At the WC level, tetragonal BaPtSi3(100) surface in I4mm, no. 107 (4.4 Å thick film) (remark: doubtful) shows a density of states within about 0.2 eV of the Fermi energy of 0.549 states/eV per atom.